Calculated properties

Task: estimate the vdW-DF-cx result for a two-dimensional structure of WTe₂ (tungsten ditelluride) in P6̄m2 (2 monolayers).
Answer: conduction band minimum below the vacuum level 3.63 eV